Calculations on the gas-phase dissociative electron attachment e⁻ + CF3CH=CHF → CF3 + CHF=CH⁻ (parent molecule: (E)-1,3,3,3-tetrafluoropropene) with CCSD(T)//ωB97X-D3(BJ) (remark: not checked against measurements) yield a thermochemical threshold energy at 0 K of 3.23 eV.

Calculations on the gas-phase dissociative ionization e⁻ + NbO2(OH) → NbO2 + OH⁺ + 2 e⁻ with B2GP-PLYP-D3(BJ)//ωB97X-D3(BJ) (remark: not checked against measurements) yield a thermochemical threshold energy at 0 K of 17.80 eV.

With CCSD(T)//ωB97X-D3(BJ), we obtain for the gas-phase dissociative electron attachment e⁻ + SeOBr2 → SeBr2 + O⁻ (remark: not checked against measurements) a thermochemical threshold energy at 0 K of 2.15 eV.

Calculations on the gas-phase ion-pair dissociation e⁻ + SeH(SiH3) → Se(SiH3)⁺ + H⁻ + e⁻ with ωB97M-V//ωB97X-D3(BJ) (remark: not checked against measurements) yield a thermochemical threshold energy at 0 K of 11.54 eV.

Calculations on the gas-phase dissociative electron attachment e⁻ + nPrNH2 → CH3CH2CHNH2 + H⁻ (parent molecule: propylamine) with B2GP-PLYP-D3(BJ)//ωB97X-D3(BJ) (remark: not checked against measurements) yield a thermochemical threshold energy at 0 K of 3.27 eV.

Calculations on the gas-phase ion-pair formation e⁻ + ZrCl2(OiPr) → ZrCl2⁻ + OiPr⁺ (rearranged) + e⁻ with B2GP-PLYP-D3(BJ)//ωB97X-D3(BJ) (remark: not checked against measurements) yield a thermochemical threshold energy at 0 K of 9.60 eV.

With PBE0-D3(BJ)//ωB97X-D3(BJ), we obtain for the gas-phase dissociative ionization e⁻ + Mo(NtBu)Br2 → Mo(NtBu)Br⁺ + Br + 2 e⁻ (remark: not checked against measurements) a thermochemical threshold energy at 0 K of 10.87 eV.

With B2GP-PLYP-D3(BJ)//ωB97X-D3(BJ), we obtain for the gas-phase dissociative electron attachment e⁻ + MoCpBr2 → MoCpBr⁻ + Br (remark: not checked against measurements) a thermochemical threshold energy at 0 K of 2.24 eV.

Calculations on the gas-phase dissociative ionization e⁻ + SiFBr2I → SiFBr2 + I⁺ + 2 e⁻ with r2SCAN-D4//ωB97X-D3(BJ) (remark: not checked against measurements) yield a thermochemical threshold energy at 0 K of 13.37 eV.

With ωB97M-V//ωB97X-D3(BJ), we obtain for the ion-pair process e⁻ + SiH2(OH2) → [SiH2]⁻ + [H2O]⁺ + e⁻ (gas phase) (remark: not checked against measurements) a thermochemical threshold energy at 0 K of 12.08 eV.

With PBE0-D3(BJ)//ωB97X-D3(BJ), we obtain for the NiPr2⁺ (isomerized) + Si2H5 + 2e⁻ channel in electron-impact ionization of gas-phase Si2H5(NiPr2) (parent molecule: (diisopropylamino)disilane) (remark: not checked against measurements) a thermochemical threshold energy at 0 K of 8.60 eV.

Calculations on the gas-phase dissociative ionization e⁻ + BEt2Cl → BEtCl⁺ + C2H5 + 2 e⁻ with PBE0-D3(BJ)//ωB97X-D3(BJ) (remark: not checked against measurements) yield a thermochemical threshold energy at 0 K of 10.82 eV.

Calculations on the gas-phase ion-pair formation e⁻ + SnF4(NHMe2) → SnF3(NHMe2)⁺ + F⁻ + e⁻ with ωB97M-V//ωB97X-D3(BJ) (remark: not checked against measurements) yield a thermochemical threshold energy at 0 K of 8.82 eV.

Calculations on dissociative ionization of gaseous PH(OH) to PH⁺ + OH + 2e⁻ by electron impact with CCSD(T)//ωB97X-D3(BJ) (remark: not checked against measurements) yield a thermochemical threshold energy at 0 K of 13.87 eV.

With ωB97M-V//ωB97X-D3(BJ), we obtain for the gas-phase dissociative electron attachment e⁻ + C2F5I → CF3CFI⁻ + F (parent molecule: pentafluoroiodoethane) (remark: not checked against measurements) a thermochemical threshold energy at 0 K of 2.63 eV.

With ωB97M-V//ωB97X-D3(BJ), we obtain for the gas-phase dissociative electron attachment e⁻ + ZrF4(PMe3) → ZrF4⁻ + PMe3 (remark: not checked against measurements) a thermochemical threshold energy at 0 K of 0.28 eV.

With r2SCAN-D4//ωB97X-D3(BJ), we obtain for the gas-phase ion-pair formation e⁻ + Hf(NEt2)4 → Hf(NEt2)3⁺ (rearranged) + NEt2⁻ + e⁻ (remark: not checked against measurements) a thermochemical threshold energy at 0 K of 7.80 eV.

Calculations on O-atom loss on electron ionization of gaseous SO2H2 (products: S(O)H2⁺ + O + 2 e⁻) with PBE0-D3(BJ)//ωB97X-D3(BJ) (remark: not checked against measurements) yield a thermochemical threshold energy at 0 K of 14.26 eV.

Calculations on the gas-phase ion-pair formation e⁻ + SnMe3(O2CH) → SnMe3⁺ + O2CH⁻ + e⁻ with PBE0-D3(BJ)//ωB97X-D3(BJ) (remark: not checked against measurements) yield a thermochemical threshold energy at 0 K of 7.03 eV.

Calculations on the gas-phase dissociative ionization e⁻ + RuI(CO)3 → Ru(CO)3⁺ + I + 2 e⁻ with PBE0-D3(BJ)//ωB97X-D3(BJ) (remark: not checked against measurements) yield a thermochemical threshold energy at 0 K of 10.04 eV.

Calculations on the gas-phase reaction e + BH → H⁺ + B + 2e with ωB97M-V//ωB97X-D3(BJ) (remark: not checked against measurements) yield a thermochemical threshold energy at 0 K of 16.99 eV.

With PBE0-D3(BJ)//ωB97X-D3(BJ), we obtain for the SbO⁻ + Cl dissociation channel of electron attachment to an isolated SbOCl molecule (remark: not checked against measurements) a thermochemical threshold energy at 0 K of 1.83 eV.

Calculations on Br-atom loss on electron ionization of gaseous CFBr2 (products: CFBr⁺ + Br + 2 e⁻) with CCSD(T)//ωB97X-D3(BJ) (remark: not checked against measurements) yield a thermochemical threshold energy at 0 K of 11.70 eV.

Calculations on the gas-phase dissociative electron attachment e⁻ + BH3(SMe2) → BH2(SMe2)⁻ (as loosely held pieces) + H with PBE0-D3(BJ)//ωB97X-D3(BJ) (remark: not checked against measurements) yield a thermochemical threshold energy at 0 K of 2.51 eV.